Calculated properties

Experiment gives OZn (P63mc) a formation enthalpy of -348.28 kJ/mol (298.15 K). B4 OZn was studied in r²SCAN, where its formation energy from the elements equals -1.6 eV atom⁻¹. LiPaN2 (R-3m) was studied in rev-vdW-DF2, where its formation energy from the elements equals -1.4 eV atom⁻¹. Al<sub>4</sub>LiRe<sub>2</sub> (I4/mmm, #139) was studied in GGA-PBEsol, where its formation energy from the elements equals -0.2 eV atom⁻¹. Within GGA-PBEsol, C<sub>2</sub>Mg<sub>3</sub>O<sub>4</sub>Ti<sub>3</sub> (P-3m1, #164) is found to have a formation energy from the elements of -2.2 eV atom⁻¹. AlCoO<sub>8</sub>V<sub>2</sub> (Cm, #8) was studied in r²SCAN, where its formation energy from the elements equals -2.4 eV atom⁻¹. Within r²SCAN, BaO<sub>3</sub>PbSn (P2<sub>1</sub>/m, #11) is found to have a formation energy from the elements of -1.7 eV atom⁻¹. LaPtSi<sub>3</sub> (I4mm, #107) was studied in GGA-PBEsol, where its formation energy from the elements equals -0.9 eV atom⁻¹. Within rev-vdW-DF2, ordered K<sub>0.5</sub>Li<sub>0.5</sub>BiO<sub>2</sub> (C2, #5) is found to have a formation energy from the elements of -1.5 eV atom⁻¹.